First-principles data

We ran r²SCAN on URuB4 (Cmmm, #65) and found that its average U Bader charge is 1.73 e, its average Ru Bader charge is 0.03 e and its average B Bader charge is -0.44 e.